[LAK on r²SCAN geometries] amorphous oxide of In and Ga in the atomic ratio 1:1, O atom (of a hydroxyl; neighbours Ga at 1.94 Å (which has 4 O), In at 2.15 Å (5 O); H at 0.970 Å; 0.97 Å from the defect) at interstitial H (charge -1; as a hydroxyl; nearest metals Ga at 2.4 Å, In at 2.6 Å, Ga at 2.9 Å, Ga at 3.0 Å and Ga at 3.1 Å) (remark: such values missed their lab check; a learned potential made the glass; metals trap two of the electrons, and in HSE06 such forms are almost never as stable as charge +1; includes a lasting rearrangement of the glass): quadrupole coupling C_Q of ¹⁷O = -7.11 MHz, field-gradient asymmetry η = 0.61
[HSE06] Cl interstitial in amorphous In-Ga-Zn-O (In:Ga:Zn = 1:3:6), at a site where it rests at charge -1 as a chloride ion, with Cl bonded to Ga at 2.49 Å, Zn at 2.53 Å, Zn at 2.70 Å, Fermi level at the conduction band minimum, against ½Cl2 (remark: a learned potential made the glass; not checked against measurements; one site in one model): formation energy (charge -1) = -0.96 eV
[r²SCAN with HSE06 band edges] ferroelectric LiTaO3 (No. 161), titanium replacing lithium, in the growth that favours it most, with chemical potentials relative to the elements of -1.37 eV for Ti and -1.51 eV for Li (remark: not checked against measurements): formation energy with Fermi level at valence band top (charge +3) = -12.01 eV, formation energy with Fermi level at valence band top (charge +2) = -8.12 eV, formation energy with Fermi level at valence band top (charge +1) = -3.55 eV, formation energy with Fermi level at valence band top (charge 0) = 1.32 eV, formation energy with Fermi level at valence band top (charge -1) = 6.40 eV, formation energy with Fermi level in mid gap = -3.85 eV
[ωB97M-V/SMD//B3LYP-D4] aqueous-phase scission of the gallium–oxygen bond in GaF2(H2O)-OGa(OH)2(H2O) (a molecular model for Ga2O3) by HCl, 3 further explicit waters, etchant at 1 mol/L, its parts already together, a path on which the metal first binds the new group (remark: this method missed its lab check; the metal has fewer neighbors than in many solids, so may react far more easily than its film; the metal may hold too few waters; ωB97M-V's barriers on metals are below measured ones; forms with a further bridge, which can be much lower, were left out): gas-phase electronic part of the Gibbs energy barrier at 25 °C = 76.5 kJ/mol, continuum solvation part of the Gibbs energy barrier at 25 °C = -42.5 kJ/mol, zero-point part of the Gibbs energy barrier at 25 °C = 0.8 kJ/mol, thermal enthalpy part of the Gibbs energy barrier at 25 °C = -5.5 kJ/mol, entropic (-TΔS) part of the Gibbs energy barrier at 25 °C = 12.7 kJ/mol
[PBEsol] Mo (No. 229), adsorbed atomic F on the (110) surface, unreconstructed, with the step along [1-11], on the vicinal (5 4 -1) surface with terraces 11.5 Å wide, one F per 8.1 Å of step, with F at the step, bonded to 1 Mo of the step's edge: height above the unrelaxed step edge = 1.66 Å, offset from the unrelaxed step edge towards the lower terrace = 0.85 Å, shortest F-Mo distance = 1.88 Å
[HSE06 on r²SCAN geometries] a-In–Ga–Zn–O with cation ratio In:Ga:Zn = 1:1:2, In atom (bonded to 5 O at 2.08 to 2.31 Å), defect-free, quenched sample 4 (remark: such values missed their lab check, which had only other elements; a learned potential made the glass): quadrupole coupling C_Q of ¹¹⁵In = 188 MHz
[LAK on r²SCAN geometries] amorphous InGaZnO4, metal with a share of the trapped electrons at an O vacancy holding one H (charge -1; with two electrons trapped on metals) (remark: such values missed their lab check; a learned potential made the glass; some sites may ionize in a larger cell; some sites include a lasting rearrangement of the glass; most sites are probably less stable than at charge +1): size of the quadrupole coupling C_Q of ⁶⁷Zn (mean over 19 sites where that is Zn) = 22.3 MHz, size of the quadrupole coupling C_Q of ⁶⁷Zn (lowest of 19 sites where that is Zn) = 9.7 MHz, size of the quadrupole coupling C_Q of ⁶⁷Zn (highest of 19 sites where that is Zn) = 49.1 MHz, scatter (1σ) of the size of the quadrupole coupling C_Q of ⁶⁷Zn (over 19 sites where that is Zn) = 10.4 MHz, size of the quadrupole coupling C_Q of ⁶⁷Zn (mean over the 3 sites where it's bonded to 2 O and 1 H) = 30.3 MHz, size of the quadrupole coupling C_Q of ⁶⁷Zn (mean over the 12 sites where it's bonded to 3 O) = 20.6 MHz
[r²SCAN-D4//ωB97X-D3(BJ)] the gas-phase ion-pair formation e⁻ + CrH → Cr⁺ + H⁻ + e⁻ (remark: not checked against measurements): thermochemical threshold energy at 0 K = 8.84 eV
[r²SCAN on r²SCAN+rVV10 geometries] bare (0001)-oriented ruthenium surface, intact adsorbed 1,2,4-triazole, coverage 0.99 per nm²: work function with the adsorbate = 4.23 eV
[TASK] O-vacancy defect near the interface of an amorphous HfO2 film on amorphous In3GaZn2O8, 0.4 Å into the amorphous HfO2 from interface 1, at a site bonded to 2 Hf + 1 In + 1 Zn (remark: one site in one model; includes a wider rearrangement of the stack; not converged with the cell's size; a lower structure may be missing; the same calculation in HSE06 missed its lab check): transition level above valence band of amorphous In3GaZn2O8 (+2/0) = 1.30 eV
[RPBE on r²SCAN geometries] Rh (No. 225), V on Rh's site at the coherent twin boundary on (111) (remark: not checked against measurements): segregation energy (on the site nearest the fault plane, negative if bound) = -0.062 eV, segregation energy (on the lowest site near the fault, negative if bound) = -0.087 eV
[ωB97M-V//PBE0-D3(BJ)] gas-phase reaction HfCp(NMe2)3 + HF → HfF(NMe2)3 + CpH (remark: not checked against measurements): reaction enthalpy at 298 K = -34.7 kJ/mol, Gibbs energy of reaction at 298 K and 1 bar = -49 kJ/mol, Gibbs energy of reaction at 500 K and 1 bar = -57 kJ/mol, Gibbs energy of reaction at 700 K and 1 bar = -65 kJ/mol
[r2SCAN] Na on Cu's site in amorphous Cu50Ta50, mean over sites (remark: not checked against measurements; a learned potential made the glass; only 1 site gave a value; sites were chosen for an easy hop of the host's atom): barrier to hop into a neighbouring Cu vacancy = 0.48 eV
[HSE06 on r²SCAN geometries] a-In–Ga–Zn–O with cation ratio In:Ga:Zn = 3:1:2, O atom (bonded to 3 In and 1 Zn; to 3 In and 1 Ga without the defect; 1.74 Å from the defect) at an O vacancy (charge +2; the missing O was bonded to 3 In and 1 Zn; nearest metals Zn at 1.9 Å, In at 1.9 Å, In at 2.6 Å, In at 2.9 Å and In at 3.0 Å) (remark: such values missed their lab check; a learned potential made the glass): quadrupole coupling C_Q of ¹⁷O = -2.10 MHz
[DD-PBE0 on r²SCAN+rVV10 geometries] Ge-doped anatase TiO2 (2 Ge replacing Ti per 8 f.u.), one quasi-random cell, stress-free, space group C2/m (remark: not checked against measurements): calculated band gap = 3.7 eV
[PBEsol] single Cu adatom on 1 ML pseudomorphic Cu/Ta(110) (remark: not checked against measurements; the adatom is metastable, as it's lower once it enters or rearranges the surface; the adatom is partly embedded, or the surface buckles under it; the added element's arrangement is assumed): hopping diffusion barrier in the easiest direction = 0.109 eV, barrier for exchange with a surface atom = 0.071 eV
[HSE06-D3(BJ)//r²SCAN+rVV10] silicon (100)-(2×1) with a single hydrogen on each dimer atom, etch step F2(g) → F (on a further Si and a further Si) + F (on the site's own Si), with the surface's Si-Si parted (the first reaction of F2 near the Si-Si dimer bond of (*Ge)2(*SiH)SiH; Ge in place of two of the site's Si neighbours), 1.18 nm² cell (remark: not checked against measurements): reaction energy (from the separated reactants to the product) = -5.86 eV
[PBE0-D3(BJ)/SMD//B3LYP-D4] the aqueous oxidation of the Si-Si bond of Si(SiH3)2(OH)-SiH3 (a cluster model of silicon) by H2O2 with NH3, 3 further explicit waters, etchant at 1 mol/L, its parts already together, multistep oxidation (remark: this method missed its lab check; the change with temperature is unreliable): log10 of the Eyring rate per bond in s⁻¹ (80 °C, 1 mol/L of preassociated etchant) = 2.8
[HSE06-D3(BJ)//r²SCAN+rVV10] OH-terminated amorphous Al2O3 (7.2 OH nm⁻²), reaction Mo(CO)6 → Mo(CO)5* + CO at a full inhibitor layer of (dimethylamino)trimethylsilane (bound by SiMe3(NMe2) + H* → SiC3H9* + C2H7N; 2.7 per nm²), 1.11 nm² cell (remark: not checked against measurements; one patch of a glass that a learned potential made; the separated products may be too high; the slab has a lower form): reaction energy (from the separated reactants to the separated products) = 1.48 eV
[RPBE] RuAl (CsCl prototype), Σ5 (310)[001] symmetric tilt GB, Ag on Ru site, one solute atom per 0.84 nm² (remark: not checked against measurements): segregation energy from a substitutional site in bulk RuAl (negative if bound) (most stable site) = -0.12 eV
[RPBE] a regular Hf-O bond near the interface of amorphous HfO2 on amorphous InGaZn4O7, 0.9 Å into the amorphous HfO2 from interface 1, total charge 0, reaction: Hf-O + H2 → Hf-H + H-O (remark: one path at one site in one model; not checked against measurements): energy of the transition state relative to the neutral site alone and H2 in the gas = 1.86 eV, energy of the final state relative to the neutral site alone and H2 in the gas = 1.06 eV
[transition-state theory on optB88-vdW//r²SCAN+rVV10] W (110), bare, reaction [C9H15N2]* + Hf(NMe2)4 → NMe2* + [C9H15N2]Hf(NMe2)3* (Hf(NMe2)4 = tetrakis(dimethylamido)hafnium) at a full inhibitor layer of 1,3-diisopropylimidazol-2-ylidene (bound by IiPr → C9H15N2* + ½ H2; 1.3 per nm²), 1.48 nm² cell, gas at 10 Pa (remark: not checked against measurements; from a constrained structure, not a true saddle; with estimated vibrations): log10 of the rate constant of the reaction from the adsorbed state in s⁻¹ (250 °C) = -22.3
[r²SCAN+rVV10] ZnF2(110), ligand transfer F* + Al(CH3)3 → CH3* + AlF(CH3)2, which hands CH3 to a top Zn atom (originally bonded to 5 F), 1.65 nm² cell (remark: this method missed its lab check on barriers; a lower path may exist; no saddle was found; the barrier may be largely the molecule's release from another site): activation barrier (from the adsorbed state) = 1.94 eV
[optB88-vdW//rev-vdW-DF2] H-transfer step from adsorbed Ir(CH2CHCH2)(CO)3 to the Ir(111) surface, Ir(CH2CHCH2)(CO)3* → Ir(CH2CCH2)(CO)3* + H* (remark: this method puts whole depositions too far uphill; a bond is so stretched that an adsorbate may be little more than its pieces; a ligand is bound by another atom than usual): reaction energy (each species adsorbed separately) = -0.25 eV